Simulation summary

Task: estimate the DD-PBE0 result for interstitial H in amorphous SnO2 (156-atom sample no. 4, Fermi level at the conduction band minimum, against ½H2) (remark: a learned potential made the glass; the activation energy is too high, to judge by measurements on In-Ga-Zn oxides).
Answer: sum of the lowest formation energy and the long-range migration barrier, charge +1 -0.46 eV

Task: estimate the HISS result for interstitial H in amorphous In-Hf-Zn oxide (In:Hf:Zn = 3:1:2) (145-atom sample no. 1, Fermi level at the conduction band minimum, against ½H2) (remark: a learned potential made the glass; the activation energy is too high, to judge by measurements on In-Ga-Zn oxides).
Answer: sum of the lowest formation energy and the long-range migration barrier, charge +1 0.68 eV

Q: What does HSE06 (relaxed in HSE06) give for interstitial H in amorphous In-Ga-Zn-O with an In:Ga:Zn atomic ratio of 1:1:2 (Δμ = 0 relative to ½H2, EF = CBM, sample 3 with 162 atoms) (remark: a learned potential made the glass; the activation energy is too high, to judge by measurements)?
A: The sum of the lowest formation energy and the long-range migration barrier, charge +1 is 0.13 eV.

Q: What does r2SCAN give for H interstitial defect in amorphous InGaZnO4, cooling rate = 270 K/ps (Δμ = 0 relative to ½H2, EF = CBM, sample 6 with 168 atoms) (remark: a learned potential made the glass; the activation energy is too high, to judge by measurements)?
A: The sum of the lowest formation energy and the long-range migration barrier, charge +1 is -0.04 eV.

Task: estimate the HISS result for interstitial H in amorphous In-Ga-Zn-O with an In:Ga:Zn atomic ratio of 4:1:1 (Δμ = 0 relative to ½H2, EF = CBM, sample 1 with 174 atoms) (remark: a learned potential made the glass; the activation energy is too high, to judge by measurements).
Answer: sum of the lowest formation energy and the long-range migration barrier, charge +1 0.34 eV

Task: estimate the HSE06 result for interstitial H in amorphous In-Si-O with an In/Si atomic ratio of 14/1 (mean across samples, EF at CBM, reservoir ½H2) (remark: a learned potential made the glass; the activation energy is too high, to judge by measurements on In-Ga-Zn oxides).
Answer: sum of the lowest formation energy and the long-range migration barrier, charge +1 -0.25 eV

Q: What does HISS give for interstitial H in amorphous In-Ga-Zn-O with an In:Ga:Zn atomic ratio of 3:2:1 (Δμ = 0 relative to ½H2, EF = CBM, sample 5 with 174 atoms) (remark: a learned potential made the glass; the activation energy is too high, to judge by measurements)?
A: The sum of the lowest formation energy and the long-range migration barrier, charge +1 is 0.54 eV.